Calculated properties

DFT-r2SCAN run on monoclinic hafnium oxide, Ta_{Hf}–H_{i}, charge-state-specific ground-state geometry (remark: not checked against measurements) finished: P_min (q = 0), lowest principal value of the elastic dipole tensor P_ij (P > 0 for expansion) = -4.7 eV, P_2 (q = 0), elastic dipole tensor eigenvalue with P_1 ≤ P_2 ≤ P_3 (positive for expansion) = -1.1 eV, elastic dipole tensor, max. principal value (q = 0, > 0 for expansion) = 0.3 eV
ωB97X-D3(BJ) run on gas-phase protolytic ligand exchange between NbCl5 and CH3C(O)OH forming Nb(CH3C(O)O)Cl4 and HCl finished: reacting Nb-Cl bond length in reactant 1 = 2.30 Å, Mayer bond order in reactant 1 of the Nb–Cl bond involved in the reaction = 1.13, Hirshfeld charge of Nb in the first reactant = 0.74 e, R_H–O (reacting bond in reactant 2) = 0.97 Å, Mayer bond order of the second reactant's reacting hydrogen–oxygen bond = 0.95
ωB97M-V/SMD//B3LYP-D4 run on first transition state in the aqueous cleavage of the Zr-O bond of Zr(OH)3-OZr(OH)3 (a cluster model of ZrO2) by oxalic acid, 3 further explicit waters, etchant at 1 mol/L, a path on which the metal first binds the new group; at this point: Zr-O forms finished: WBI of the Zr–O bond to the leaving group = 0.54, IAO partial charge of the central Zr = 1.82 e, partial charge on the leaving oxygen from intrinsic atomic orbital analysis = -0.81 e, bond order (Wiberg) of the nascent Zr–O bond = 0.04
RPBE//rev-vdW-DF2 run on the reaction Co(iPr-amd)2* + H* → Co(iPr-amd)* + HiPr-amd* on Co/Si-terminated CoSi2(110), HiPr-amd: N,N'-diisopropylacetamidine, iPr-amd: N,N'-diisopropylacetamidinate (remark: this method puts whole depositions too far uphill) finished: energy of reaction with all species adsorbed separately = -3.03 eV
DFT-r2SCAN run on amorphous InGaZnO4 (cooled at 3 K/ps), O atom (bonded to 1 In, 1 Ga and 2 Zn; to 2 In, 1 Ga and 1 Zn without the defect; 3.39 Å from the defect) at an O vacancy (charge 0; the missing O was bonded to 2 In and 2 Zn; nearest metals In at 1.9 Å, In at 1.9 Å, Zn at 2.2 Å, Zn at 2.3 Å and Ga at 3.4 Å) (remark: not checked against measurements; a learned potential made the glass; with the core hole its sign may differ) finished: O 1s BE shift (initial state only) vs. mean O BE of the defect-free film = -0.18 eV, defect-induced initial-state shift in the O 1s binding energy of the same atom = -0.34 eV
ωB97M-V/SMD//B3LYP-D4 run on the aqueous cleavage of the Hf-O bond of Hf(OH)3-OHf(OH)3 (a cluster model of HfO2) by acid hydrolysis with H3O⁺, 4 further explicit waters, etchant at 1 mol/L, hydrolysis (remark: this method missed its lab check; the metal has fewer neighbors than in many solids, so may react far more easily than its film; the metal may hold too few waters; ωB97M-V's barriers on metals are below measured ones; forms with a further bridge, which can be much lower, were left out) finished: ΔG‡ at 25 °C (maximum rise in G from the reactants or any prior minimum) = 60.4 kJ/mol, log10 of the Eyring rate constant per bond (s⁻¹) at 25 °C and 1 M etchant = 2.2
DFT-r2SCAN run on amorphous Ru50Zr50 with one added Sn atom, inserted into the largest voids, then relaxed, average over sites (remark: not checked against measurements; a learned potential made the glass; other atoms move most in some hops) finished: E_sol at the saddle point of the easiest hop, referenced to bulk Sn = 0.96 eV
r2SCAN+rVV10 run on hydroxylated (101) face of α-cristobalite SiO2 with 4.9 OH nm⁻² present as single silanols, band of the O-C stretch of CH3 bonded to O (mixed with the Hf-O stretch of O bonded to C and Hf; the highest in wavenumber of 3 such; one mode per cell) at the reacting site before the step O-Hf(OMe)3* + H2O → O-Hf(OH)(OMe)2* + MeOH (earlier: Hf(OMe)4 monomer binds at O-H and loses OMe as MeOH), 1.6 nm² surface cell finished: average length of the stretching bonds = 1.398 Å, Cartesian interatomic force constant along the bond = 23.3 eV/Å², contribution of the assigned motion to the band = 76 %
LAK on r2SCAN geometries run on amorphous In-Ga-Zn oxide (In:Ga:Zn = 10:1:1), In atom (bonded to 5 O at 2.02 to 2.27 Å), defect-free, quenched sample 6 (remark: such values missed their lab check, which had only other elements; a learned potential made the glass) finished: ¹¹⁵In C_Q = -105 MHz
DFT-r2SCAN run on amorphous oxide with a metal composition of In:Ga:Zn = 1:1:2, 12 O atoms (those within 4 Å of the defect) at an O vacancy (charge +2; the missing O was bonded to 4 Zn; nearest metals Zn at 2.2 Å, Zn at 2.5 Å, Zn at 2.6 Å, Ga at 3.3 Å and Ga at 3.6 Å) (remark: not checked against measurements; a learned potential made the glass; without the cell's charged background, about 0.2 eV higher per unit of positive charge) finished: average initial-state O 1s core-level binding energy shift relative to the same atoms in the defect-free structure = 0.04 eV
HSE06 + transition-state theory with a kT/h prefactor run on a Ge dangling bond (backed by three Si) near the interface of SiO2 on relaxed Si0.75Ge0.25(001), 0.5 Å into the Si0.75Ge0.25 from interface 2, total charge +1, reaction: Ge-H + H in a bond of the channel → bare Ge + H2 (remark: one path at one site in one model; may include a change elsewhere in the stack; the reactants have a lower arrangement; this method missed its lab check) finished: log₁₀ of the forward reaction rate (s⁻¹) including zero-point energy at 125 °C = -4.2, log₁₀ of the forward reaction rate (s⁻¹) including zero-point energy at 400 °C = 3.0
DFT-r2SCAN run on osmium (Os) (No. 194), Bi diffusion by exchange with a vacancy, occupying the Os lattice site, associated with a missing Os atom (remark: not checked against measurements) finished: migration barrier within the (001) plane = 3.56 eV, upper bound on the migration barrier for three-dimensional diffusion = 3.69 eV, E_saddle,max (solute hops) − E_min (solute–vacancy pair) = 0.90 eV, binding energy of the solute–vacancy pair (positive values mean binding) = 1.31 eV
ωB97M-V//ωB97X-D3(BJ) run on the gas-phase ligand exchange WBr5 + GeH4 → WHBr4 + GeH3Br finished: κ_Eck at 100 °C for the highest-lying TS = 1, κ_Eck at 200 °C for the highest-lying TS = 1, κ_Eck at 300 °C for the highest-lying TS = 1, κ_Eck at 400 °C for the highest-lying TS = 1
RPBE on rescaled r2SCAN geometries run on Nb3Al (Pm-3n), free-standing 0.46 nm thick (100) film, 3 atomic layers, both faces Al/Nb-terminated (remark: functionals differ widely on its moments) finished: g(E_F), electronic density of states per atom at the Fermi level = 1.35 states/(eV atom)
LAK on r2SCAN geometries run on silicon-doped P6₃mc AlN with 1.39% substitution on the aluminum sublattice (6.7×10²⁰ dopant atoms/cm³), neutral dopant array, unrelaxed cell (undoped r2SCAN lattice), site symmetry m, SOC off (remark: not checked against measurements; another form is close in energy, and other methods may prefer it) finished: net magnetic moment per dopant = 1 μB, local magnetization on Si = 0.10 μB, local magnetic moment on the neighbors of Si = 0.13 μB
HISS run on 2H-aluminum nitride, Mn_{Al}, overall spin moment 4 μB when the defect charge is 0, 5 μB when it is -1 finished: ΔQ (0/-1) = 1.19 amu^½ Å, maximum displacement of any atom between the q = 0 and q = -1 geometries = 0.20 Å